Formula & Space group & System & Functional & Remark & Result \\
\hline
(001) orthorhombic VTiGe surface & Pnma, No. 62 & 12.0 Å slab & r2SCAN & - & surface energy 2.48 J/m^2 \\
TaMo2 & P4/mmm & (110) surface, 4.5 Å film & r2SCAN+SOC & - & surface energy 2.99 J/m^2 \\
(11$\bar{2}$0) trigonal ordered InP$_{0.75}$As$_{0.25}$ surface & P3m1, No. 156 & 4.2 Å slab & r2SCAN & - & surface energy 0.52 J/m^2 \\
HgGeSe & P21/m & (100) surface, 11.8 Å film & r2SCAN & doubtful: this method may have relaxed the cell to another structure than the given one & IP 4.49 eV \\
TiCoP & Pnma & - & HISS & - & calculated band gap 0.00 eV \\
cubic AlNiPdTi & F$\bar{4}$3m, No. 216 & neutral point defect Ti$_\text{Ni}$, supercell of 32 atoms & HISS & - & density of states N(E) averaged over approximately E$_F$ ± 0.4 eV 0.383 states/eV per atom; spin polarization near the Fermi level 4.92 %; net spin magnetic moment per cell 9.265 Bohr magnetons; largest single-site spin moment (m$_{max}$) 1.553 Bohr magnetons \\
tetragonal In$_4$Rh$_5$Nb & P4/mmm, No. 123 & - & HSE06 & doubtful: it includes the strain energy of another functional's geometry & E$_{form}$ -0.62 eV atom⁻¹ \\
Ru4PdSi5 & P4/mmm & (110) surface, 4.1 Å film & PBEsol & doubtful & density of states N(E) averaged over approximately E$_F$ ± 0.2 eV 0.558 states/eV per atom \\
cubic ZnCu$_3$ & Pm$\bar{3}$m, No. 221 & point defect Ni$_\text{Cu}$, 1/24 substitution & SevenNet-l3i5 (machine-learned potential) & - & energy of substitution -0.15 eV \\
triclinic MoW$_3$V$_3$ & P$\bar{1}$, No. 2 & point defect Re$_\text{Mo}$, 1/4 substitution & HSE06 & - & density of states N(E) averaged over approximately E$_F$ ± 0.4 eV 0.564 states/eV per atom \\
hexagonal GaNbTiC & P$\bar{6}$m2, No. 187 & point defect Ta$_\text{Nb}$, 1/8 substitution & PBEsol & - & density of states N(E) averaged over approximately E$_F$ ± 0.4 eV 0.327 states/eV per atom \\
Cu$_2$PdSc$_2$ & - & (110)-oriented slab, thickness ≈ 12 Å, indices referred to the ordered cell & vdW-DF3-opt1 & - & work function 3.95 eV \\
discandium trisulfide (Sc$_2$S$_3$) & - & point defect Se$_\text{S}$ (3-fold site) in a sheet, 1/21 substitution & r2SCAN & - & unit cell dimension a 3.740 Å; separation of the outermost nuclei along the surface normal 6.022 Å; average distance from the dopant site to its 3 nearest neighbors 2.596 Å; areal strain based on area per atom 0.291 % \\
(100) tetragonal Au$_5$Pd$_4$ surface & I4/mmm, No. 139 & 12.8 Å slab & LDA & doubtful & density of states N(E) averaged over approximately E$_F$ ± 0.2 eV 0.770 states/eV per atom \\
(010) orthorhombic SnCuNb surface & Pnma, No. 62 & 7.8 Å slab & r2SCAN+D3(BJ)-ATM & - & density of states N(E) averaged over approximately E$_F$ ± 0.2 eV 0.509 states/eV per atom \\
monoclinic Cu$_8$Li & C2/m, No. 12 & - & HSE06 & - & calculated band gap 0.00 eV \\